| compound | symmetry | system | theory | remark | surface energy per unit area [J m⁻²] |
|---|---|---|---|---|---|
| (11-26)-oriented 6H-BaGeO3 surface | - | - | r2SCAN | - | 0.9 |
| (001)-oriented KHf2S4 surface | No. 11 | - | PBEsol | - | 0.3 |
| (11-26)-oriented ordered Hf0.5Ti1.5S3 surface | No. 148 | - | r2SCAN+rVV10 | - | 0.9 |
| (20-21)-oriented Zr2Fe3Ni surface | No. 194 | - | r2SCAN | - | 2.3 |
| Hf4TaN4H | I4/m | (001) surface | PBEsol | - | 1.9 |
| (11-1)-oriented CaNd3Ru4O12 surface | No. 6 | - | r2SCAN | - | 1.6 |
| (001)-oriented Sc4TiTaC5 surface | No. 5 | - | r2SCAN | - | 1.9 |
| (10-11)-oriented LiSnN surface | No. 186 | - | r2SCAN+rVV10 | may be polar | 0.7 |
| (10-1)-oriented GdHg15Be4AsSe19 surface | No. 1 | - | r2SCAN+rVV10 | perhaps lowered by a distortion | 0.4 |
| (101)-oriented Cs2PdI4 surface | No. 123 | - | r2SCAN+rVV10 | - | 0.2 |
| ScHf6Zr3N12 | P2/m | (10-1) surface | LDA | - | 2.0 |
| (0001)-oriented W31N48 surface | No. 162 | - | r2SCAN+rVV10 | - | 2.2 |